individual Ne atom on a defect-free, free-standing trigonal prismatic (1H) MoTe₂ monolayer, TS geometry for crossing the membrane; r2SCAN+rVV10; distance from the midplane of the sheet: 1.00 Å; Ne Bader charge: -0.17 e; minimum interatomic distance d_min between guest neon and the sheet's molybdenum: 2.45 Å; minimum interatomic distance d_min between guest neon and the sheet's tellurium: 2.53 Å; pore widening as mean in-plane displacement of the nearest Mo atoms away from the guest: 0.19 Å; pore widening as mean in-plane displacement of the nearest Te atoms away from the guest: 0.37 Å
one C atom on free-standing graphene with a divacancy rebuilt as three pentagons and three heptagons, where it lands; r2SCAN+rVV10 (remark: bonds of the sheet break open); distance from the midplane of the sheet: 0.71 Å; C Bader charge: 0.09 e; PAW-sphere magnetic moment of C: 0.48 Bohr magnetons; shortest distance from the guest C to the sheet's C: 1.34 Å; maximum atomic displacement in the sheet: 0.80 Å
one O atom on free-standing graphene with a V_6 pore formed by removing one hexagonal ring, landing-site geometry; r2SCAN+rVV10; distance from the midplane of the sheet: 0.00 Å; O Bader charge: -0.95 e; PAW-sphere magnetic moment of O: 0.00 Bohr magnetons; minimum interatomic distance d_min between guest oxygen and the sheet's carbon: 1.46 Å; maximum atomic displacement in the sheet: 0.28 Å; M_tot (spin): 0.00 Bohr magnetons
one S atom on free-standing graphene with a four-atom hole (one C and its three neighbours), TS geometry for crossing the membrane; r2SCAN+rVV10 (remark: bonds of the sheet break open); distance from the midplane of the sheet: 0.00 Å; S Bader charge: 0.56 e; PAW-sphere magnetic moment of S: 0.00 Bohr magnetons; minimum interatomic distance d_min between guest sulfur and the sheet's carbon: 1.66 Å; maximum atomic displacement in the sheet: 0.45 Å; E_def(sheet): 1.84 eV
one In adatom on free-standing monolayer 1H-MoS₂ carrying a columnar O double substitution of S, at its landing site; r2SCAN+rVV10 (remark: this method missed its lab check); distance from the sheet's mid-plane: 3.35 Å
Mn on free-standing 1L h-BN with a V_B under +4% biaxial strain (tensile), at the highest point of the minimum-energy path through the sheet; r2SCAN+rVV10; distance from the sheet's mid-plane: 0.00 Å; Bader charge on the Mn atom: 1.51 e; μ_Mn (Hirshfeld): 3.57 Bohr magnetons; total spin moment of the cell: 4 Bohr magnetons; nearest-neighbor Mn–N distance: 1.79 Å; sheet distortion energy (E_dist): 0.51 eV